Crystal	Space group	System	Functional	Remark	Result
Ti-Ru-Ni-Al compound Ti4Ru2NiAl9	No. 99	neutral titanium vacancy defect (VTi) (site 4 of 4), 32-atom cell	DFT (PBEsol)	-	density of states within about 0.4 eV of the Fermi energy 0.655 states/eV per atom
In2GaP2As	No. 8	(010) face, 4.1 Å film	DFT-LDA	-	electron affinity χ 3.6 eV
Rh-Co compound Rh4Co5	No. 139	(100) face, 7.7 Å film	rMS-RPBEl	-	density of states within about 0.2 eV of the Fermi energy 1.078 states/eV per atom; spin polarization near E_F -13.82 %; highest spin moment of any atom 2.067 μ_B
Ni5Co2Cu4	Cm	-	HSE06 hybrid DFT	-	total magnetic moment per atom 0.7 μB/atom
lanthanum lutetium scandium oxide La2LuScO6	No. 156	-	r2SCAN+rVV10	-	electron effective mass m* 1.28 m_e
CsAuTe	Pmma	(001) surface, 7.3 Å film	HSE06 hybrid DFT	-	specific surface energy 0.1 J/m2
PtMn	P4/mmm	-	DFT (PBEsol)	doubtful: the run may have ended in a false, metastable or unconverged electronic or spin state	density of states within about 0.4 eV of the Fermi energy 0.654 states/eV per atom
MoRuGe4	P21/m	(100) surface, 6.3 Å film	OFR2	-	density of states within about 0.2 eV of the Fermi energy 0.672 states/eV per atom